First-principles data

Q: What does r2SCAN+rVV10 give for KCa4Hg2TlC16 (C2/m, #12)?
A: The shear modulus is 55 GPa and the Young's modulus is 136 GPa.

Task: estimate the r2SCAN+U+rVV10 result for NaNi2AlO6 (P2/m, #10).
Answer: bulk modulus 72 GPa

Task: estimate the r²SCAN result for BaSrAlSbO6 (F-43m, #216).
Answer: volume 12.2 A^3/atom

Q: What does GGA-PBEsol give for Ni2CuGa (I4/mmm, #139)?
A: The formation energy from the elements is -0.30 eV atom⁻¹.

Task: estimate the r²SCAN result for Mg2PtIn (P63/mmc).
Answer: volume 19.6 A^3/atom

Q: What does r²SCAN give for Ti2Co3Si (R-3m, #166)?
A: The shear modulus is 125 GPa and the Young's modulus is 317 GPa.

Q: What does r²SCAN give for La3Bi5O12 (I-43m, #217)?
A: The r2SCAN-calculated ε_inf is 4.70.

Q: What does r²SCAN give for the (21-34) surface of Y3AlO6 (R-3)?
A: The semi-local DFT electron affinity (EA) is 0.11 eV and the depth of the valence band maximum below the vacuum level in semilocal DFT is 5.39 eV.